CoAu2In2 (space group P3m1), Li substituting for Au (11-fold site), 1 in 12; GGA-PBEsol (remark: doubtful); spin polarization P close to the Fermi level -42.75 %; cell spin magnetic moment 6.058 μB
U2Ni12P7 (space group P-6); GGA-PBEsol; spin polarization P close to the Fermi level 27.96 %; maximum local spin moment 1.521 μB
CaZrMn4Si4 (space group P4/mmm), Pb substituting for Si (site 2 of 2), 1 in 16; GGA-PBEsol (remark: doubtful: the average over energy may be far from the value at the Fermi level itself, and can even change the other way); spin polarization P close to the Fermi level 2.07 %
Co3Si (space group I4/mmm); GGA-PBEsol; spin polarization P close to the Fermi level -65.56 %; maximum local spin moment 1.447 μB
L12 VPd3(111) slab, d_slab = 6.6 Å; r²SCAN; spin polarization P close to the Fermi level 56.39 %; maximum local spin moment 2.236 μB
TaMo2ReSe8 (space group Pmm2), neutral vacancy on the Se sublattice (VSe) (next to 2 Mo and 1 Re), cell size N_atoms = 24; r2SCAN+rVV10 (remark: doubtful); spin polarization P close to the Fermi level -5.30 %; cell spin magnetic moment 0.808 μB
Pd9AgBi2 (space group P4/mmm), Co substituting for Pd (site 2 of 4), 1 in 18; r²SCAN; spin polarization P close to the Fermi level -4.99 %; cell spin magnetic moment 2.009 μB; maximum local spin moment 2.019 μB
CsMnAs (space group P4/nmm), neutral Mn-on-As antisite, 24-atom cell; HSE06; spin polarization P close to the Fermi level 15.32 %; cell spin magnetic moment 5.367 μB; maximum local spin moment 4.276 μB
MnNi3 (space group I4/mmm); GGA-PBEsol (remark: not the ground state; doubtful: two programs disagree under PBEsol); spin polarization P close to the Fermi level 20.27 %
Mg6MnGa2(10-10) slab (space group P-62m), d_slab = 13.9 Å; vdW-DF-cx (remark: not the ground state; doubtful); spin polarization P close to the Fermi level -38.96 %
DyCd2(11-20) slab (space group P6/mmm), d_slab = 4.9 Å; r²SCAN; spin polarization P close to the Fermi level -35.30 %; maximum local spin moment 4.698 μB
Fe2PtPdNi2(110) slab (space group P4/mmm), d_slab = 3.7 Å; HSE06 (remark: doubtful); spin polarization P close to the Fermi level -26.61 %
CuAl2O4 (space group Fddd), Ge substituting for Cu, 1 in 4; HSEsol (remark: doubtful: the run may have ended in a false, metastable or unconverged electronic or spin state); spin polarization P close to the Fermi level -99.76 %; maximum local spin moment 0.397 μB
Hf3GaC (space group Cmcm), Mn atom occupying a Hf lattice site (MnHf) (14-fold site), 8.33% Mn doping; GGA-PBEsol; spin polarization P close to the Fermi level 4.16 %
Y2CoZn(110) slab (space group P4/mmm), d_slab = 7.2 Å; HSE06; spin polarization P close to the Fermi level -11.19 %; maximum local spin moment 1.736 μB
MnPt2Zn8 (space group Immm), (001) surface, 10.5 Å film; SOGGA (remark: not the ground state; doubtful); spin polarization P close to the Fermi level -28.10 %
Cr8N (space group P42/mnm), neutral vacancy on the N sublattice (VN), cell size N_atoms = 36; GGA-PBEsol (remark: doubtful); spin polarization P close to the Fermi level -0.56 %; cell spin magnetic moment 1.459 μB; maximum local spin moment 0.789 μB
B2 CoGa, sodium-for-cobalt substitution, site fraction 1/16; r²SCAN (remark: doubtful); spin polarization P close to the Fermi level 15.10 %; cell spin magnetic moment 5.544 μB; maximum local spin moment 0.944 μB
CoNi2InSb (space group P-6m2), Hg substituting for In, 1 in 6; MS-PBEl; spin polarization P close to the Fermi level -15.34 %; maximum local spin moment 0.551 μB
NdAl2Ge2 (space group P-3m1); GGA-PBEsol; spin polarization P close to the Fermi level 84.31 %; maximum local spin moment 3.334 μB
TaCo3 (space group I4/mmm), Pd substituting for Co (site 3 of 3), 1 in 24; r²SCAN; spin polarization P close to the Fermi level -64.56 %; maximum local spin moment 1.272 μB
Hf6CuTe2, film, in (10-10) orientation,, ≈13-Å-thick layer with the outermost Hf substituted by Ti, indices in the ordered crystal's lattice basis; GGA-PBEsol; spin polarization P close to the Fermi level 23.09 %; maximum local spin moment 0.971 μB
MnPd9Au2 (space group P4/mmm), Cu atom occupying an Au lattice site (CuAu), 1 out of 4; HSE06 (remark: doubtful); spin polarization P close to the Fermi level -31.91 %; cell spin magnetic moment 13.83 μB
Suzuki-type Li6FeCl8; TPSS; spin polarization P close to the Fermi level -100 %; maximum local spin moment 3.529 μB
FePt3Ni4(010) slab (space group Immm), d_slab = 5.6 Å; GGA-PBEsol (remark: doubtful); spin polarization P close to the Fermi level -42.84 %
CePdP (space group P63/mmc); GGA-PBEsol (remark: doubtful: the average over energy may be far from the value at the Fermi level itself, and can even change the other way); spin polarization P close to the Fermi level 59.88 %
TiIrSi (space group Pnma), Cr atom occupying a Ti lattice site (CrTi), 1 out of 8; HSEsol; spin polarization P close to the Fermi level -18.29 %; cell spin magnetic moment 1.24 μB; maximum local spin moment 3.369 μB
Sr2FeO3Br (space group P4/nmm); rev-vdW-DF2 (remark: doubtful: differences from other cells or methods may come from unequal k-meshes, smearings or other settings); spin polarization P close to the Fermi level -73.76 %
half-Heusler MnRhSb(110) slab, d_slab = 6.4 Å; vdW-DF2 (remark: doubtful); spin polarization P close to the Fermi level -8.60 %
L12 TiPt3 (space group Pm-3m), Cr substituting for Ti, 1 in 8; HSE12s; spin polarization P close to the Fermi level 23.51 %; cell spin magnetic moment 4.133 μB; maximum local spin moment 3.974 μB
L10 AuCu (space group P4/mmm), Co substituting for Cu, 1 in 16; mBEEF (remark: doubtful); spin polarization P close to the Fermi level -4.69 %
Mg6YTi (space group P4/mmm), Sc atom occupying an Y lattice site (ScY), 1 out of 4; GGA-PBEsol; spin polarization P close to the Fermi level 2.15 %; maximum local spin moment 1.267 μB